Calculated properties

Mg3RhPd2Ga3 (P-62m), neutral Rh-on-Ga antisite, 27-atom cell, from the pure elements by revTPSS (remark: doubtful: it includes the strain energy of another functional's geometry) => E_form 1.08 eV